compound; symmetry; case; theory; remark; result
an extra Ni atom in amorphous Al2O3; -; mean over cells' lowest sites; DD-PBE0 on r2SCAN geometries; "not checked against measurements; a learned potential made the glass; this method may prefer other sites; charge or spin leaves the guest in some cells"; (+3/+2) charge transition level above the VBM 0.99 eV
hydrogenated amorphous silicon-carbon alloy (a-SiC:H) with 42 at.% H (model composition Si40C44H60); -; one Xe atom, bottleneck geometry for a single cell: centre to nearest atom of the empty glass 1.59 Å, shortest guest–glass separation Xe···H 2.15 Å; r2SCAN on r2SCAN+rVV10 geometries; "not checked against measurements; the glass is a bond-switching model"; "permeation barrier (highest point on the lowest-barrier path through the glass, relative to the free gas) 3.36 eV; migration barrier from the lowest-energy site to the highest saddle point on the most favorable path through the glass 2.36 eV"
P-covered θ-CuAl2(001) surface with Al termination (atomic P adlayer); -; in-plane cell area 1.46 nm²; RPBE//rev-vdW-DF2; not checked against measurements; E_form per adsorbate (mean, 0.7 nm⁻², reference states PH3(g), H2(g)) -1.28 eV
ZnInGaO4; R3m; Si on Zn's site, ordered model, charge +2, no free-carrier scattering, 1e20 defects/cm³, averaged over directions; HSE06 (partly with r2SCAN force constants) + T-matrix and Boltzmann transport; "the same calculation in r2SCAN missed its lab check on dopants that give free carriers; the defect's scattering is probably a little low; the real, disordered material conducts heat much less well"; "κ_lat at 300 K with boundary scattering (L = 20 nm) 4.73 W/m-K; κ_lat at 300 K with boundary scattering (L = 100 nm) 7.50 W/m-K; κ_lat at 300 K with boundary scattering (L = 1000 nm) 11.8 W/m-K"
clean Au(111) single-crystal surface; -; ordered monolayer of the thiol C12H26S (R-SH → RS* + ½ H2, R = dodecyl), 5.49 × 10¹⁴ molecules/cm², 2 per cell; r2SCAN+rVV10 on rev-vdW-DF2 geometries; "this kind of calculation missed its lab check; without the metal adatoms that real thiolates bind; such changes were mostly too negative; without the herringbone reconstruction"; work function difference (coated minus uncoated) -1.00 eV
clean anatase TiO2(101) surface; -; ordered monolayer of the phosphonic acid C12H27O3P (R-PO(OH)2 → RPO3H* + H*, R = dodecyl, H* on a surface anion), 3.45 × 10¹⁴ molecules/cm², 2 per cell; rev-vdW-DF2; -; "number of gauche torsions along the tails, Ng 0 per cell; avg. no. of bonds to substrate 1.5 per molecule; average O–Ti bond length (molecule–surface) 2.00 Å"
Ir (iridium); Fm-3m; self-supporting film (orientation (100), thickness 0.96 nm), thickness of 5 atomic planes; r²SCAN; -; DOS at EF 0.884 states/(eV atom)
germanium-I; -; substitutional nitrogen complexed with interstitial hydrogen, charge-state-specific ground-state geometry; DD-r2SCAN; -; "relaxation volume in charge state -1 with the Fermi level at the valence band maximum -5.2 Å³; relaxation volume at charge -1, Fermi level at the bottom of the conduction band -13.0 Å³"
slab of Si(001) with an otherwise unterminated 2×1 surface; -; loss peak (mostly the Si-H stretch of SiH bonded to Ge and two Si) in the infrared difference spectrum (after less before, reacting groups only, field normal to the surface, 20 cm-1 line width) of the step H* + Cl* → HCl(g) (at the two atoms of one dimer (Si-H and Ge-Cl)), in-plane cell area of 2.4 nm²; r2SCAN+rVV10; the product may have lower forms; vibrational frequency in the harmonic approximation 2182 cm^-1
LaF3(0001); -; reaction La(OCH3)* + F* + CH3OH(g) → La(OCH3)2* + HF(g) at a top La atom (originally bonded to 9 F), surface area of 1.33 nm² per cell; HSE06-D3(BJ)//r2SCAN+rVV10; not checked against measurements; ligand uptake energy (negative = exothermic) 0.45 eV
amorphous In-Ga oxide (In:Ga = 1:5); -; "Ga atom (bonded to 4 O; 3.85 Å from the defect) at an O vacancy (charge 0; the missing O was bonded to 3 Ga; nearest metals Ga at 1.5 Å, Ga at 1.6 Å, Ga at 2.3 Å, In at 3.1 Å and Ga at 3.4 Å)"; r²SCAN; "not checked against measurements; a learned potential made the glass; with the core hole its sign may differ"; "initial-state Ga 1s core-level binding energy shift relative to the Ga average in the defect-free film 0.46 eV; initial-state chemical shift of the Ga 1s XPS binding energy from the same atom's defect-free value -0.12 eV"
amorphous HfO2 with 6.7 OH per nm²; -; "reaction O-H* + HfCp(NMe2)3 → O-Hf(C5H5)(NMe2)2* + HNMe2 (HfCp(NMe2)3 = (cyclopentadienyl)tris(dimethylamido)hafnium) at a full inhibitor layer of 2,2,6,6-tetramethyl-3,5-heptanedione (enol) (bound by Hthd + OH* → C11H19O2* + H2O; 1.7 per nm²), less one molecule per cell,, 1.19 nm² cell"; r2SCAN+rVV10; "not checked against measurements; one patch of a glass that a learned potential made"; "energy of the transition state with respect to the separated reactants -0.87 eV; energy barrier with respect to the adsorbed state 0.26 eV; change in transition-state energy on inhibition, inhibited minus uninhibited, most favourable site on each surface 0.86 eV; ΔEr for forming the adsorbed products from the non-interacting reactants -1.66 eV; overall reaction energy, separated reactants to separated products -1.41 eV"
HfO2 (polar orthorhombic, Pca2_1) co-doped with Y on 12.5% and Ge on 6.25% of cation sites, with charge-compensating vacancies on 3.12% of the O sublattice; -; stress-free boundary conditions, one quasirandom Hf26Y4Ge2O62 simulation cell, whole-cell polarization switching that swaps polar and spacer layers; r2SCAN+rVV10; not checked against measurements; "ΔEsw (switching barrier) 40.7 meV per formula unit; E_reversed − E_initial (dopants fixed in place) 15.4 meV per formula unit; Ps = ΔP/2 along the c axis 41.2 μC/cm2"
OH-passivated 4H-SiC(0001) (one Si–OH bond per topmost Si); -; reaction O-H* + Ru(tmm)(CO)3 → O-Ru(CO)3(tmm·H)* (Ru(tmm)(CO)3 = tricarbonyl(trimethylenemethane)ruthenium), at a gas pressure of 10 Pa, in a 0.98 nm² simulation cell; transition-state theory on optB88-vdW//r2SCAN+rVV10; "r2SCAN+rVV10 missed its lab check on sticking probabilities; on the hexagonally stacked one of this polytype's two terraces; the product can fall back, so it assumes a further step that takes 1 s; with estimated vibrations"; "base-10 logarithm of the per-site net rate in s⁻¹ at 150 °C, assuming no competing reactions -18.9; base-10 logarithm of the per-site net rate in s⁻¹ at 250 °C, assuming no competing reactions -17.7; base-10 logarithm of the per-site net rate in s⁻¹ at 350 °C, assuming no competing reactions -16.9; base-10 logarithm of the per-site net rate in s⁻¹ at 450 °C, assuming no competing reactions -16.4"
gas-phase reaction Pb(NMe2) → Pb + NMe2; -; -; a collision-limit estimate on ωB97M(2)//PBE0-D3(BJ); "not checked against measurements; spin-orbit coupling is treated only roughly"; "log10 of an upper bound on the high-pressure rate constant in s⁻¹ at 200 °C -0.3; log10 of an upper bound on the high-pressure rate constant in s⁻¹ at 300 °C 2.5; log10 of an upper bound on the high-pressure rate constant in s⁻¹ at 400 °C 4.5"
OH-terminated α-cristobalite SiO2(101) bearing 4.9 single Si–OH groups per square nanometer; -; "N atom (in C8H19HfN2; bonded to 2 C and Hf) of the adsorbed product of the step O-Hf(NEt2)3* → O-Hf(NEt2)(NEtCHMe)* + HNEt2 (earlier: Hf(NEt2)4 binds at O-H and loses NEt2 as HNEt2), coverage 0.61 × 10¹⁴ cm⁻²"; r2SCAN+rVV10; the product may have lower forms; "d_min(N–C) 1.44 Å; longest N-C bond distance 1.47 Å; bond length d(N-Hf) 1.94 Å; height along the surface normal, measured from the adsorbate-free slab's topmost heavy atom 2.7 Å"
*AlH(CH3) → *AlH + *CH3 on the Al-terminated (110) facet of Al3Ti; -; -; rev-vdW-DF2; the saddle is mainly another motion than the bond's breaking; "Al-C bond length in the transition state (breaking bond) 2.07 Å; absolute value of the transition-state imaginary frequency, frozen slab 73 cm^-1; q_ads(TS), net Bader charge -0.32 e; zero-point energy correction to the forward activation energy -0.04 eV"
gas-phase oxidative addition IrCp + SiH2Cl2 → IrH(SiHCl2)Cp; -; -; collision theory for hard spheres 5 Å across; "not checked against measurements; no saddle was found, and the real rate may be far lower; needs a change of spin, so may be far slower; may be far slower at low pressure"; "upper limit on log10 of the high-pressure limiting rate coefficient in cm³ molecule⁻¹ s⁻¹ for the singlet channel at 100 °C -9.6; upper limit on log10 of the high-pressure limiting rate coefficient in cm³ molecule⁻¹ s⁻¹ for the singlet channel at 200 °C -9.5; upper limit on log10 of the high-pressure limiting rate coefficient in cm³ molecule⁻¹ s⁻¹ for the singlet channel at 300 °C -9.5; upper limit on log10 of the high-pressure limiting rate coefficient in cm³ molecule⁻¹ s⁻¹ for the singlet channel at 400 °C -9.5"
β-gallium sesquioxide; -; substitutional carbon on the oxygen site complexed with substitutional fluorine on the oxygen site, charge-state-specific ground-state geometry; r²SCAN; not checked against measurements; "lowest principal value of the force dipole tensor at defect charge q = -1, Fermi level at the top of the valence band (positive when it dilates the crystal) 11.0 eV; middle eigenvalue of the elastic dipole tensor, charge state -1, EF at the valence band maximum (positive for lattice expansion) 14.4 eV; largest principal elastic dipole component, q = -1, Fermi level referenced to and set at the VBM (positive sign for lattice dilation) 14.7 eV"
slab model of the tetragonal Hf0.5Zr0.5O2 (001) surface (P42/nmc, free-standing, 8 cation layers); -; indexing cell 3.6 × 3.6 × 5.2 Å, alternate-plane Hf/Zr order, substitution per face: 2 × (2 F for one O) per 26 Å²; HSE06 on r2SCAN+rVV10 geometries; "not checked against measurements; the film left that phase as it relaxed, and what it became depends on the search; the k-mesh can miss a band edge"; "ionisation energy (mean of both faces) 9.43 eV; electron affinity averaged over both surfaces 3.58 eV; calculated Eg (counting any surface states) 5.85 eV"
CH3 adsorbed on Si-terminated C49-TiSi2(021) (axes a < c < b); -; -; RPBE//rev-vdW-DF2; the same calculation in rev-vdW-DF2 missed its lab check on binding energies; "adsorption Gibbs free energy ΔG_ads(T, p) at T = 200 °C and p = 10 Pa, harmonic approximation -0.89 eV; adsorption Gibbs free energy ΔG_ads(T, p) at T = 300 °C and p = 10 Pa, harmonic approximation -0.65 eV; adsorption Gibbs free energy ΔG_ads(T, p) at T = 400 °C and p = 10 Pa, harmonic approximation -0.41 eV"
wurtzite AlN; P63mc; interstitial B, charge +3, no free-carrier scattering, averaged over directions; HSE06 (partly with r2SCAN force constants) + T-matrix and Boltzmann transport; "the same calculation in r2SCAN missed its lab check on dopants that give free carriers; the defect's scattering is probably a little low; from a small supercell, whose images affect the defect strongly"; "defect concentration nd that lowers κL by 10% at 300 K 3.5e+18 cm⁻³; defect concentration nd that lowers κL by 50% at 300 K 5.1e+19 cm⁻³"
Ru(10-15) with adsorbed CH3CCH; -; -; RPBE//rev-vdW-DF2; the same calculation in rev-vdW-DF2 missed its lab check on binding energies; "adsorption Gibbs free energy ΔG_ads(T, p) at T = 200 °C and p = 10 Pa, harmonic approximation -0.97 eV; adsorption Gibbs free energy ΔG_ads(T, p) at T = 300 °C and p = 10 Pa, harmonic approximation -0.71 eV; adsorption Gibbs free energy ΔG_ads(T, p) at T = 400 °C and p = 10 Pa, harmonic approximation -0.45 eV"
Si2N2O (amorphous, surface groups per nm²: 1.7 NH2, 3.4 OH, 3.4 NH); -; etch step (*NH)2(*O)SiF + HF(g) → (*NH)2SiF2 + *OH (HF breaking the Si-O back bond), Si site with initial bond lengths Si–F 1.59 Å, Si–O 1.64 Å, Si–N 1.69 and 1.71 Å, 1.64 Å bond cleaved, 1.18 nm² cell; r2SCAN+rVV10; "one patch of a glass that a learned potential made; one site of one small amorphous model; the surface is metastable, as it has a lower form"; "q_Hirshfeld(reacting Si, TS) 0.53 e; q_Hirshfeld(reacting F, TS) -0.22 e; q_Hirshfeld(reacting H, TS) 0.13 e"